We ran r²SCAN on CoIr3Sb4TeSe3 (R3) and found that its hole effective mass (harmonic mean over directions) is 0.422 m_0, its highest Γ-point phonon frequency of the simulation cell is 243.1 cm^-1 and its excess enthalpy over a mechanical mixture of R3 Ir$_4$Sb$_4$TeSe$_3$ and R3 Co$_4$Sb$_4$TeSe$_3$ is 16.16 meV atom⁻¹.
When magnesium gallate (Cmcm, #63) is calculated with GGA-PBEsol (remark: doubtful), the hole effective mass (harmonic mean over directions) is 1.614 m_0.
When RbTaO3 (Cmmm) is calculated with r²SCAN (remark: doubtful), the hole effective mass (harmonic mean over directions) is 2.195 m_0.
We ran r²SCAN on Hf$_2$ZrSe$_5$S (Cm, #8) and found that its hole effective mass (harmonic mean over directions) is 0.663 m_0, its highest Γ-point phonon frequency of the simulation cell is 332.1 cm^-1 and its excess enthalpy over a mechanical mixture of Cm Hf$_2$ZrS$_6$ and Cm Hf$_2$ZrSe$_6$ is 1.093 meV atom⁻¹.
When BaB$_2$HfO$_6$ (R$\bar{3}$, #148) is calculated with r²SCAN (remark: doubtful), the hole effective mass (harmonic mean over directions) is 3.359 m_0.
When Ba$_2$TeSe$_2$S (P1, #1) is calculated with mBEEF (remark: doubtful: the gap is so narrow that the bands may be inverted), the hole effective mass (harmonic mean over directions) is 0.033 m_0.
When Al$_2$SeSBr$_2$ (P$\bar{1}$, #2) is calculated with r2SCAN+D3(BJ)-ATM (remark: doubtful), the hole effective mass (harmonic mean over directions) is 1.171 m_0.
We ran r²SCAN on AgCuGa2SeSTe2 (P1) and found that its hole effective mass (harmonic mean over directions) is 0.238 m_0, its highest Γ-point phonon frequency of the simulation cell is 311.5 cm^-1 and its excess enthalpy over a mechanical mixture of C2 AgCuGa$_2$Se$_2$Te$_2$ and C2 AgCuGa$_2$S$_2$Te$_2$ is -1.146 meV atom⁻¹.
We ran SCAN+rVV10 on Te$_4$AsP$_3$Se$_2$ (Cm, #8) and found that its hole effective mass (harmonic mean over directions) is 0.222 m_0.
When Na$_2$Be$_2$SbAs (P$\bar{6}$m2, #187) (1/1 SL) is calculated with GGA-PBEsol, the hole effective mass (harmonic mean over directions) is 0.304 m_0, the shear modulus (VRH average) is 29.11 GPa, the VRH-averaged elastic modulus E is 70.47 GPa, the highest Γ-point phonon frequency of the simulation cell is 616.3 cm^-1, the ν$_{VRH}$ is 0.210 and the polycrystalline longitudinal sound velocity is 4.763 km s⁻¹.
When Ga$_3$AlP$_3$N (R3m, #160) is calculated with N12 (remark: doubtful: the gap is so narrow that the bands may be inverted), the hole effective mass (harmonic mean over directions) is 0.261 m_0.
When Y2Ga2AlN5 (R-3m) is calculated with GGA-PBEsol, the hole effective mass (harmonic mean over directions) is 0.461 m_0, the shear modulus (VRH average) is 91.56 GPa, the VRH-averaged elastic modulus E is 237.7 GPa, the elastic constant C$_{11}$ is 348.8 GPa and the elastic constant C$_{12}$ is 137.2 GPa.
When RbBaSb (F$\bar{4}$3m, #216) is calculated with r²SCAN (remark: doubtful), the hole effective mass (harmonic mean over directions) is 1.145 m_0.
When CuGaSTe (I2$_1$2$_1$2$_1$, #24) is calculated with r²SCAN, the hole effective mass (harmonic mean over directions) is 0.240 m_0.
When Co$_2$Ir$_2$Sb$_4$TeSe$_3$ (P1, #1) is calculated with r²SCAN (remark: doubtful), the hole effective mass (harmonic mean over directions) is 0.339 m_0.
When Cd$_5$S$_2$SeTe$_2$ (R3m, #160) is calculated with r2SCAN+D3(BJ)-ATM, the hole effective mass (harmonic mean over directions) is 0.268 m_0.
When In3Al4As7 (R3m) is calculated with vdW-DF-C09, the hole effective mass (harmonic mean over directions) is 0.147 m_0.
When CsRb2InBr2Cl2 (P2/m) is calculated with r²SCAN (remark: doubtful), the hole effective mass (harmonic mean over directions) is 2.203 m_0.
When NaAgIn2S2Te2 (C2) is calculated with GGA-PBEsol, the hole effective mass (harmonic mean over directions) is 0.243 m_0.
When Ba$_2$ZrPbO$_6$ (Fm$\bar{3}$m, #225) is calculated with GGA-PBEsol (remark: doubtful), the hole effective mass (harmonic mean over directions) is 1.242 m_0.
When HfTiGe$_2$C$_4$ (P3m1, #156) is calculated with AM05, the hole effective mass (harmonic mean over directions) is 1.410 m_0.
When CsRbCaFI$_3$ (Imm2, #44) is calculated with GGA-PBEsol, the hole effective mass (harmonic mean over directions) is 0.958 m_0.
We ran r²SCAN on Be$_2$Cd$_3$STe$_4$ (R3m, #160) and found that its hole effective mass (harmonic mean over directions) is 0.280 m_0.
We ran r²SCAN on BiSbIn$_2$O$_6$ (Pmn2$_1$, #31) (remark: doubtful) and found that its hole effective mass (harmonic mean over directions) is 3.471 m_0.